Computed values

[optB88-vdW] SbO2At in Cmcm (remark: doubtful: it relaxed to a cell whose proportions differ from the given one's by over 8%): density of states within about 0.2 eV of the Fermi level = 0.593 states/eV per atom
[HSE06 hybrid DFT] Pb5Ge2Si3 in Imm2: calculated band gap = 0.00 eV
[r2SCAN meta-GGA] CdMg4Se4Te in Imm2: density = 3.865 g/cm³, mean distance to the nearest neighbour = 2.611 Å, lattice constant a = 4.315 Å, lattice constant b = 4.315 Å, lattice constant c = 30.14 Å, mean distance from the Mg site to its 4 nearest neighbours = 2.610 Å
[SCAN] Ir4CaSrGe4 in Cmmm, (001) plane strained biaxially by +0.5%: volume = 18.2 Å³ per atom
[DFT (PBEsol)] YAsO3 in R3m: calculated smallest direct gap = 4.438 eV
[HSE06 hybrid DFT] V2WTaP4 in Fmm2: density of states within about 0.2 eV of the Fermi level = 0.315 states/eV per atom
[PBEsol+DMFT] Cr5TiSe6 in P-31m: largest lasting moment of a d shell in the paramagnet = 3.834 μB, largest instantaneous moment of a d shell = 3.992 μB
[DFT-LDA] Pd2Ba2SiGe5 in Amm2, +3.6% shear deformation between [010] and [100]: density of states within about 0.2 eV of the Fermi level = 0.341 states/eV per atom, shear stress = 1.360 GPa